MACE-MPA-0 (machine-learned potential) gives hexagonal Sr$_{6}$ZnBi$_{2}$ (P-62m) a G$_{VRH}$ of 14.66 GPa, a Hill Young's modulus E$_{H}$ of 35.83 GPa, a C11 of 41.20 GPa, a C12 of 12.31 GPa, a C13 of 13.10 GPa and a C33 of 34.50 GPa.
PBEsol predicts that a (001) film of In2Se (about 9 Å thick) has an average DOS within approximately ±0.2 eV of the Fermi level of 0.381 states/eV per atom.
PBEsol predicts that the (11-20) surface of BaMgPdAl (R3m) (4.5 Å film) has an average DOS within approximately ±0.2 eV of the Fermi level of 1.052 states/eV per atom.
r²SCAN predicts that In substituting for Cu in ilmenite-type CuVO3 (R-3) (1 in 8) has a substitutional energy of -1.0 eV.
BEEF-vdW predicts that the (1 0 0) surface of tetragonal Au$_{3}$InSb$_{2}$ (I4/mmm) (thickness t = 4.0 Å) (remark: doubtful) has an average DOS within approximately ±0.2 eV of the Fermi level of 0.521 states/eV per atom.
HISS gives a (100)-oriented slab of Fe$_{4}$Pd$_{4}$Ni$_{5}$ (~9 Å thick, indexed on the ordered crystal's axes, outermost Fe replaced by Mn) a net spin moment of 1.5 μB per atom.
BEEF-vdW predicts that tetragonal Mn$_{4}$Co$_{5}$Ni (P4/mmm) has a net spin moment of 1.8 μB per atom.
r2SCAN+rVV10 gives the (1 1 0) surface of orthorhombic Mg$_{3}$Pd$_{3}$Ga$_{2}$ (Cmcm) (thickness t = 7.7 Å) an average DOS within approximately ±0.2 eV of the Fermi level of 0.396 states/eV per atom.
PBEsol predicts that the (110) surface of CaTi2WO8 (C2/m) (14.1 Å film) has an ionization potential (IP) of 7.5 eV.
HSE06 predicts that the (11-20) surface of trigonal Zr$_{2}$TaSiC$_{4}$ (P3m1) (thickness t = 5.1 Å) has a computed band gap of 0.0 eV.
HSE06 gives the (1 1 0) surface of cubic Cs$_{2}$AgGaCl$_{6}$ (Fm-3m) (thickness t = 7.2 Å) an ionization potential (IP) of 7.4 eV.
MACE-MPA-0 (machine-learned potential) gives the (0 1 0) surface of orthorhombic KCNS (thickness t = 9.9 Å) a surface energy γ of 0.2 J/m^2.